Relaxed structures from a DFT study of the gas-phase ligand exchange Ru(acac)2(CO)2 + AlCl3 → Ru(acac)Cl(CO)2 + Al(acac)Cl2; acac: acetylacetonate

They can include metastable forms and fragments. Learned potentials proposed many of the starting structures.

The products' complex (1 Al, 12 C, 3 Cl, 14 H, 6 O and 1 Ru atoms, singlet), relaxed in ωB97X-D3(BJ):
37
pbc="F F F"
Ru 1.504 1.596 -1.285
C 0.802 -2.721 -1.104
H -0.195 -2.798 -0.648
H 0.656 -2.802 -2.191
H 1.445 -3.533 -0.743
C 1.389 -1.379 -0.788
O 0.742 -0.346 -1.273
C 2.552 -1.273 -0.053
H 2.983 -2.213 0.292
C 3.224 -0.09 0.392
C 4.321 -0.258 1.412
H 3.858 -0.403 2.402
H 4.949 0.642 1.444
H 4.933 -1.145 1.195
O 2.994 1.091 0.03
C -4.475 2.107 0.251
H -5.12 1.98 -0.632
H -5.074 2.035 1.167
H -4.021 3.108 0.183
C -3.373 1.087 0.201
O -2.693 1.067 -0.876
C -3.137 0.229 1.29
H -3.764 0.32 2.176
C -2.149 -0.758 1.261
C -1.943 -1.68 2.43
H -2.674 -1.514 3.231
H -2.004 -2.723 2.082
H -0.926 -1.52 2.823
O -1.361 -0.952 0.27
C 1.963 3.415 -1.223
O 2.213 4.524 -1.173
C 2.595 1.292 -2.789
O 3.239 1.1 -3.708
Al -1.163 0.112 -1.222
Cl -1.853 -1.235 -2.764
Cl -0.008 1.772 0.556
Cl -0.432 1.865 -2.618

An intermediate (1 Al, 12 C, 3 Cl, 14 H, 6 O and 1 Ru atoms, singlet), relaxed in ωB97X-D3(BJ):
37
pbc="F F F"
Ru 0.274 2.293 -0.012
C -2.919 0.326 2.133
H -3.438 1.225 2.498
H -3.658 -0.436 1.854
H -2.299 -0.052 2.961
C -2.021 0.708 0.982
O -1.149 1.591 1.282
C -2.203 0.086 -0.264
H -3.006 -0.647 -0.332
C -1.456 0.315 -1.433
C -1.766 -0.445 -2.692
H -2.595 -1.152 -2.56
H -2.01 0.275 -3.487
H -0.857 -0.972 -3.017
O -0.491 1.145 -1.534
C 1.511 0.142 2.503
H 2.382 0.811 2.586
H 1.603 -0.663 3.242
H 0.605 0.731 2.71
C 1.455 -0.396 1.108
O 1.375 0.491 0.148
C 1.482 -1.746 0.835
H 1.564 -2.451 1.661
C 1.298 -2.243 -0.484
C 1.144 -3.716 -0.724
H 0.946 -4.277 0.198
H 0.345 -3.885 -1.46
H 2.084 -4.078 -1.173
O 1.251 -1.499 -1.504
C 1.15 3.265 1.343
O 1.694 3.848 2.157
C -0.72 3.796 -0.486
O -1.333 4.703 -0.799
Al 1.997 0.234 -1.686
Cl 4.041 -0.202 -1.197
Cl 1.684 0.252 -3.808
Cl 2.036 2.624 -1.549

The reactants' complex (1 Al, 12 C, 3 Cl, 14 H, 6 O and 1 Ru atoms, singlet), relaxed in ωB97X-D3(BJ):
37
pbc="F F F"
Ru 0.275 -0.075 -1.573
C 0.365 1.395 2.466
H -0.308 2.126 2.93
H 1.378 1.532 2.869
H 0.046 0.374 2.726
C 0.351 1.529 0.974
O 1.111 0.662 0.29
C -0.429 2.478 0.375
H -0.934 3.178 1.04
C -0.65 2.681 -1.032
C -1.25 3.993 -1.459
H -1.44 3.992 -2.54
H -0.561 4.813 -1.201
H -2.189 4.169 -0.912
O -0.408 1.848 -1.933
C -2.899 -1.239 1.13
H -3.06 -2.116 1.769
H -2.862 -0.333 1.755
H -3.749 -1.125 0.44
C -1.623 -1.332 0.331
O -1.405 -0.326 -0.426
C -0.799 -2.454 0.47
H -1.12 -3.223 1.171
C 0.418 -2.68 -0.203
C 1.197 -3.94 0.061
H 1.327 -4.486 -0.886
H 2.197 -3.656 0.422
H 0.708 -4.586 0.8
O 0.966 -1.904 -1.052
C 1.795 0.298 -2.669
O 2.611 0.565 -3.411
C -0.6 -0.754 -3.06
O -1.158 -1.188 -3.955
Al 2.767 0.066 0.916
Cl 3.687 1.835 1.657
Cl 2.347 -1.394 2.401
Cl 3.898 -0.725 -0.682
